DFT results

r²SCAN predicts that Nb replacing Al in ordered In0.25Al0.75P (space group P-43m) (ordered alloy) has a distance from the Nb atom to its nearest neighbour, P (charge -1) of 2.49 Å and a displacement of the Nb atom from the lattice site (charge -1) of 0.01 Å.
DD-RSH-CAM gives Nb replacing Al in ordered Ga0.25Al0.75P (space group P-43m) (ordered alloy) a distance from the Nb atom to its nearest neighbour, P (charge +2) of 2.39 Å, a displacement of the Nb atom from the lattice site (charge +2) of 0.01 Å, a distance from the Nb atom to its nearest neighbour, P (charge +1) of 2.42 Å, a displacement of the Nb atom from the lattice site (charge +1) of 0.02 Å, a distance from the Nb atom to its nearest neighbour, P (charge 0) of 2.45 Å and a displacement of the Nb atom from the lattice site (charge 0) of 0.01 Å.